First-principles data

PtCu3Au2 in Cmmm / r2SCAN meta-GGA / bare intraband plasma frequency ħω_p 6.70 eV / smallest principal Drude plasma energy ħω_p 6.48 eV / quasi-static Q_LSPR (−ε_1/ε_2) at 633 nm 0.75 / opaque-surface solar absorptance α_sol 31 % / T_lum (film thickness 10 nm) 29 % / energy width ΔE of the hyperbolic window 0.00 eV
HfTi3N4 in Cmmm / r2SCAN meta-GGA / bare intraband plasma frequency ħω_p 6.98 eV / smallest principal Drude plasma energy ħω_p 6.78 eV / lowest bulk plasmon energy 2.82 eV / energy width of the transparent range above the plasmon 0.00 eV / quasi-static Q_LSPR (−ε_1/ε_2) at 633 nm 3.7 / opaque-surface solar absorptance α_sol 22 %
Ag8Au2Ga in C2/m / r2SCAN meta-GGA / bare intraband plasma frequency ħω_p 7.23 eV / smallest principal Drude plasma energy ħω_p 6.87 eV / quasi-static Q_LSPR (−ε_1/ε_2) at 633 nm 3.7 / opaque-surface solar absorptance α_sol 15 % / T_lum (film thickness 10 nm) 48 % / energy width ΔE of the hyperbolic window 0.00 eV
Mo2Pd3Pt in Pmm2 / r2SCAN meta-GGA / bare intraband plasma frequency ħω_p 5.49 eV / smallest principal Drude plasma energy ħω_p 4.09 eV / lowest bulk plasmon energy 22.87 eV / opaque-surface solar absorptance α_sol 35 % / T_lum (film thickness 10 nm) 12 % / energy width ΔE of the hyperbolic window 0.00 eV
Ca3PdSi3 in C2/m / r2SCAN meta-GGA / bare intraband plasma frequency ħω_p 2.73 eV / smallest principal Drude plasma energy ħω_p 1.85 eV / lowest bulk plasmon energy 13.97 eV / opaque-surface solar absorptance α_sol 56 % / T_lum (film thickness 10 nm) 33 % / energy width ΔE of the hyperbolic window 0.00 eV
Y4RhSeS2 in P2/m / r2SCAN meta-GGA / bare intraband plasma frequency ħω_p 2.91 eV / smallest principal Drude plasma energy ħω_p 2.47 eV / lowest bulk plasmon energy 12.39 eV / opaque-surface solar absorptance α_sol 56 % / T_lum (film thickness 10 nm) 43 % / energy width ΔE of the hyperbolic window 0.00 eV
W2As3 in C2/m / r2SCAN meta-GGA / bare intraband plasma frequency ħω_p 2.41 eV / smallest principal Drude plasma energy ħω_p 2.12 eV / lowest bulk plasmon energy 22.68 eV / opaque-surface solar absorptance α_sol 52 % / T_lum (film thickness 10 nm) 28 % / energy width ΔE of the hyperbolic window 0.00 eV
La5ZnSe4 in I4/mmm / r²SCAN+rVV10 / bare intraband plasma frequency ħω_p 2.98 eV / smallest principal Drude plasma energy ħω_p 1.80 eV / lowest bulk plasmon energy 11.50 eV / quasi-static Q_LSPR (−ε_1/ε_2) at 633 nm 0.41 / opaque-surface solar absorptance α_sol 48 % / T_lum (film thickness 10 nm) 62 %